Calculated properties

| Compound | Space group | Case | Theory | Remark | Overall reaction energy, normalised to the number of atoms removed [eV] |
|---|---|---|---|---|---|
| m-HfO2(-111) fluorinated to 18.3 F per nm² | - | reaction Hf* + 4 F* + NMe3(g) → Hf vacancy + HfF4(NMe3)(g) at a top Hf atom (originally bonded to 6 F; already out on the surface, 6.3 Å from its lattice site), with surface reconstruction, 1.31 nm² surface cell | rev-vdW-DF2//r²SCAN+rVV10 | not checked against measurements; the surface has many rebuilt forms, and lower ones may exist; the surface is metastable, as it has a lower form | 0.91 |
| (10-10) facet of LaCl3 | - | reaction La* + 3 Cl* + N2H4(g) → La vacancy + LaCl3(N2H4)(g) at a top La atom (originally bonded to 8 Cl), A = 1.96 nm² per surface cell | ωB97M-V//r²SCAN+rVV10 | not checked against measurements | 4.13 |
| ScF3(s) | Pm-3m | etch reaction ScF3(s) + THF(g) → ScF3(THF)(g) | r²SCAN+rVV10 | - | 2.23 |
| β-ZrF4 (100) facet | - | reaction Zr* + 4 F* + 4 Htfac(g) → Zr vacancy + Zr(tfac)4(g) + 4 HF(g) (tfac = trifluoroacetylacetonate) at a top Zr atom (originally bonded to 6 F), A = 1.54 nm² per surface cell | r²SCAN+rVV10 | this method missed its lab check on which materials etch | 3.17 |
| AlF3(s) | R-3c | etch reaction AlF3(s) + Hdmae(g) → AlF2(dmae)(g) + HF(g) (dmae = 2-dimethylaminoethoxide) | HSE06-D3(BJ)//r²SCAN+rVV10 | only r2SCAN+rVV10 has a lab check's verdict | 2.26 |
| amorphous ZrF4 (a-ZrF4) | - | reaction Zr* + 4 F* + NH3(g) → Zr vacancy + ZrF4(NH3)(g) at a top Zr atom (originally bonded to 6 F), A = 1.39 nm² per surface cell | ωB97M-V//r²SCAN+rVV10 | not checked against measurements; one site of one small amorphous model | 1.93 |